Calculated properties

MoReS4 (Cm, no. 8)
functional: LDA
density of states within about 0.2 eV of the Fermi level: 0.432 states/eV per atom

hafnium nitride (P63/mmc, no. 194)
functional: RPBE
density of states within about 0.2 eV of the Fermi level: 0.234 states/eV per atom
mean Fermi velocity: 7.442 10⁵ m/s

L1₁-ordered PtCu
functional: BLYP
density of states within about 0.2 eV of the Fermi level: 0.410 states/eV per atom
mean Fermi velocity: 7.665 10⁵ m/s

dicopper antimonide (100) (P4/nmm, no. 129), 9.9 Å film
functional: vdW-DF2
density of states within about 0.2 eV of the Fermi level: 0.285 states/eV per atom

WTiSi2 (P-6m2), (010) surface, 8.9 Å film
functional: PBE
density of states within about 0.2 eV of the Fermi level: 0.787 states/eV per atom

BaAlSi (P-6m2), (11-20) surface, 6.4 Å film
functional: LDA
remark: doubtful
density of states within about 0.2 eV of the Fermi level: 0.429 states/eV per atom

ε-hafnium dihydride (100), 8.7 Å film
functional: PBE+SOC
density of states within about 0.2 eV of the Fermi level: 0.359 states/eV per atom

boron nitride, (110)-oriented film, about 9 Å thick, with Ga for the outermost B
functional: PBE
density of states within about 0.2 eV of the Fermi level: 0.200 states/eV per atom